Within HSE06, a Si dangling bond (backed by three Si, a model of the Pb1 centre) near the interface of nitrided-SiO₂/Si(001) (z = 0.6 Å into Si, with z = 0 at interface 2) (remark: one site in one model; this method failed its lab check) is found to have a 0/-1 trap level above the silicon valence band edge of 0.88 eV, a (0/-1) charge transition level below the CBM of Si of 0.24 eV, a (0/-1) charge transition level above the a-SiO₂ VBM of 4.65 eV and a thermodynamic transition level (0/-1), energy below the conduction band minimum of amorphous SiO₂ of 2.82 eV.
Within HISS, a regular Si-Si bond with added H near the interface of Si4O5N2 on Si(001) (z = 1.0 Å into Si, with z = 0 at interface 1) (remark: one site in one model; the passivant doesn't stay bonded at the defect; the defect moves or rebonds away from this site; the same calculation in HSE06 missed its lab check) is found to have a +1/0 trap level above the silicon valence band edge of 1.18 eV.
Within HSE06, interstitial H near the interface of HfO₂/SiO₂ on Si(001) (d = 6.5 Å into Si from interface 1, upper SiO₂/Si(001) face, 2-fold Si coordination for q = +1, 1-fold for q = -1) (remark: one site in one model; a metastable level; its depth differs with its charge; this method missed its lab check) is found to have a +1/0 trap level above the silicon valence band edge of 0.90 eV, a (+1/0) charge transition level below the CBM of Si of 0.22 eV, a (+1/0) charge transition level above the a-SiO₂ VBM of 4.87 eV, a thermodynamic transition level (+1/0), energy below the conduction band minimum of amorphous SiO₂ of 2.60 eV, a (+1/0) charge transition level above the a-HfO₂ VBM of 4.11 eV and a thermodynamic transition level (+1/0), energy below the conduction band minimum of amorphous HfO₂ of 1.44 eV.